Compound, Symmetry, System, Theory, Remark, Result
Hf2Si2PI, P4mm, "neutral P vacancy, 24-atom cell", DFT-r2SCAN, -, density of states within about 0.4 eV of the Fermi level 0.344 states/eV per atom
Mo3Se5Te, #8, "sheet, 1 layer", optB86b-vdW, doubtful, electron affinity 3.86 eV
zincblende BN (1 1 0), -, 6.4 Å film, DFT-PBE, -, mean distance to the nearest neighbour 1.513 Å; distance between the film's outermost nuclei 5.128 Å; shortest distance between two atoms 1.459 Å
AlGa2Ta, -, "(100) film, about 8 Å thick, with Sn for the outermost Al", optB86b-vdW, -, calculated band gap 0.00 eV
IrMn3 (10-10), #194, 4.4 Å film, DFT-PBEsol, doubtful, mean distance to the nearest neighbour 2.358 Å; distance between the film's outermost nuclei 2.789 Å; shortest distance between two atoms 2.309 Å
rutile-type O2W (1 0 0), -, 15.0 Å film, WC, -, density of states within about 0.2 eV of the Fermi level 0.253 states/eV per atom
InGaBi2, P-4m2, "(001) surface, 9.6 Å film", WC, -, work function 4.23 eV
MoSTe, #164, "substitutional selenium impurity at the sulfur site (SeS), 1 in 8", PBE+D3(BJ), -, substitution energy 0.37 eV
Cl5K4Na, #87, "neutral missing potassium atom (VK), 30-atom cell, from the pure elements", MACE-MPA-0+D3(BJ) (machine-learned potential), -, defect formation energy 3.73 eV
AlGaTa2 (1 1 0), #47, 11.6 Å film, DFT-r2SCAN, doubtful: it includes the strain energy of another functional's geometry, surface energy 1.77 J/m2
As2FeKMn, #67, -, DFT (LDA), -, density of states within about 0.2 eV of the Fermi level 0.703 states/eV per atom; spin polarisation near the Fermi level -49.29 %; largest spin moment on one atom 1.692 μB
HfO6Pb2Ti, #25, "neutral hafnium on the titanium site (HfTi), 40-atom cell, from the pure elements", DFT-PBE, doubtful: it includes the strain energy of another functional's geometry, defect formation energy -1.04 eV
Ge2ScSbTe5, Cm, "(010) surface, 11.9 Å film", DFT-HSE06, -, ionization energy 4.94 eV
Al3CuNiPt, #99, "neutral aluminum on the copper site (AlCu), 24-atom cell, from the pure elements", DFT-PBEsol, -, defect formation energy 1.17 eV
CsO2Rb (1 0 0), #44, 6.3 Å film, PBE+D4, doubtful: it includes the strain energy of another functional's geometry, surface energy 0.44 J/m2
As3B2Ga (1 1 0), #36, 16.1 Å film, HSEsol, -, electron affinity 3.79 eV
MgAgAs-type LuNiSb, -, "neutral missing nickel atom (VNi), 24-atom cell, from the pure elements", DFT-r2SCAN, doubtful: it includes the strain energy of another functional's geometry, defect formation energy 0.63 eV
HgZnSe2, P3m1, "(11-20) surface, 6.2 Å film", DFT-PBE, -, ionization energy 5.61 eV
CoFe, R-3m, "(11-20) surface, 3.7 Å film", DFT-PBEsol, doubtful, density of states within about 0.2 eV of the Fermi level 1.143 states/eV per atom; spin polarisation near the Fermi level -67.72 %
IrLaSi3, #107, "neutral missing iridium atom (VIr), 25-atom cell, from the pure elements", PET-OMat-S (machine-learned potential), -, defect formation energy 3.89 eV
AsNi2P (11-20), #187, 7.0 Å film, DFT-PBEsol, -, mean distance to the nearest neighbour 2.231 Å; distance between the film's outermost nuclei 5.606 Å; shortest distance between two atoms 2.171 Å
As2Ga3Sb, #156, "neutral missing gallium atom (VGa) (site 2 of 6), 36-atom cell, from the pure elements", DFT-PBE, -, defect formation energy 1.78 eV
AlC2NbTi2, #156, -, DFT-PBE, -, lattice constant a 3.108 Å; lattice constant c 18.71 Å
CoPtAl2, P4/mmm, "Pd substituting for Pt, 1 in 8", DFT-PBE, -, lattice constant a 2.993 Å; lattice constant c 5.908 Å; mean distance from the doped site to its 14 nearest neighbours 2.793 Å; change in volume per atom -0.116 %